DFT results

crystal, symmetry, functional, result
MgTiV(PO4)3, "Cc, No. 9", HSE06, calculated smallest valence-to-conduction band separation at the same k-point 2.62 eV
ordered Rb1.5Na0.5S, "Ibam, No. 72", HSE06, calculated smallest valence-to-conduction band separation at the same k-point 3.09 eV; calculated band gap including spin-orbit coupling 3.09 eV
Ba2ZrTe2S2, "I4/mmm, No. 139", HSE06, calculated smallest valence-to-conduction band separation at the same k-point 0.57 eV; calculated band gap including spin-orbit coupling 0.34 eV; calculated smallest direct gap including spin–orbit coupling (SOC) 0.34 eV
NaMn2Cl6, "C2/m, No. 12", HSE06, calculated smallest valence-to-conduction band separation at the same k-point 0.63 eV
Cs2OsO3, "P63/mmc, No. 194", HSE06, calculated smallest valence-to-conduction band separation at the same k-point 3.20 eV
Rb2CaMgBr6, Fm-3m, HSE06, calculated smallest valence-to-conduction band separation at the same k-point 5.28 eV; calculated band gap including spin-orbit coupling 5.18 eV
MnGaTaO6, "P42nm, No. 102", HSE06, calculated smallest valence-to-conduction band separation at the same k-point 2.56 eV; calculated band gap including spin-orbit coupling 2.56 eV
Na2Li8U11W2O44, P-1, HSE06, calculated smallest valence-to-conduction band separation at the same k-point 3.29 eV; calculated band gap including spin-orbit coupling 2.88 eV; calculated smallest direct gap including spin–orbit coupling (SOC) 2.90 eV